First-principles data

formula & space group & case & method & remark & result \\
\hline
cubic Mg$_6$TiSe$_8$ (magnesium titanium selenide) & Fm$\bar{3}$m, cubic & - & TM & - & ΔH$_f$ -1.2 eV per atom \\
tetragonal CrGeAl$_2$ & I4/mmm, tetragonal & at 5 GPa & PBEsol & - & cell volume per atom 14 A^3/atom \\
rhombohedral intermetallic Co$_3$PtCu & R3m, rhombohedral & at 7.5 GPa & r2SCAN & - & magnetization M 1.1 Bohr magnetons per atom \\
TiNi2Si6 & P-3m1 & -3% biaxial strain in the (0001) plane, other dimensions held & PBEsol & - & electronic DOS in a window of about ±0.2 eV centered on the Fermi energy 0.357 states/eV per atom; energy relative to the unstrained structure 31.71 meV atom⁻¹; average in-plane normal stress (+ tensile, − compressive) -12.61 GPa \\
orthorhombic strontium stannate & Pnma, orthorhombic & - & r2SCAN & - & CBM effective mass 0.36 mₑ \\
rhombohedral intermetallic Rb$_2$KCu$_3$Bi$_2$ & R$\bar{3}$m, rhombohedral & - & r2SCAN50 & - & calculated minimum direct energy gap 3.863 eV \\
tetragonal CeCoSb$_2$ (cerium cobalt antimonide) & P4/nmm, tetragonal & spins parallel & PBEsol & - & highest spin moment of any atom 1.005 μB; electronic DOS in a window of about ±0.4 eV centered on the Fermi energy 1.693 states/eV per atom; spin polarisation near the Fermi level -17.49 % \\
rhombohedral LaKSeTe & R3m, rhombohedral & - & r2SCAN & - & hole conductivity effective mass (directional harmonic mean) 0.632 mₑ; Voigt–Reuss–Hill shear modulus 18.53 GPa; Hill Young's modulus E$_H$ 46.15 GPa; elastic stiffness constant C$_{11}$ 62.17 GPa; elastic stiffness constant C$_{12}$ 18.29 GPa \\
Ruddlesden-Popper strontium orthostannate & I4/mmm, tetragonal & - & r2SCAN & - & cell volume per atom 15 A^3/atom \\
trigonal Ag$_2$C$_2$N$_2$TeSe & P3m1, trigonal & - & MACE-MPA-0 (machine-learned potential) & - & Voigt–Reuss–Hill shear modulus 5.43 GPa; Hill Young's modulus E$_H$ 15.18 GPa; elastic stiffness constant C$_{11}$ 26.64 GPa; elastic stiffness constant C$_{12}$ 21.96 GPa; elastic stiffness constant C$_{13}$ 15.87 GPa; elastic stiffness constant C$_{33}$ 71.69 GPa \\
trigonal SrCu$_2$GeSb$_2$ & P$\bar{3}$m1, trigonal & -2% biaxial strain in the (0001) plane & TM & - & electronic DOS in a window of about ±0.2 eV centered on the Fermi energy 0.123 states/eV per atom \\
Ti2MoGe2 & P4/mbm & - & HSEsol & - & electronic DOS in a window of about ±0.2 eV centered on the Fermi energy 0.251 states/eV per atom; elastic stiffness constant C$_{13}$ 104.5 GPa; elastic stiffness constant C$_{33}$ 275.3 GPa; elastic stiffness constant C$_{44}$ 130.6 GPa \\
monoclinic GeGa$_2$S$_4$ & C2/m, monoclinic & - & PET-MAD-S 1.6 (machine-learned potential) & without LO-TO splitting & maximum zone-center phonon frequency (no LO-TO splitting) 421 cm⁻¹ \\
tetragonal intermetallic Ni$_5$Al & P4/mmm, tetragonal & - & LDA (VWN) & - & magnetization M 0.2 Bohr magnetons per atom \\
half-Heusler TiNiGe & F-43m & +0.8% uniaxial strain along [111] & PBEsol & - & cell volume per atom 15 A^3/atom \\
orthorhombic intermetallic Au$_9$CuNi$_2$ & Cmmm, orthorhombic & - & r2SCAN & - & ΔH$_f$ 0.0 eV per atom \\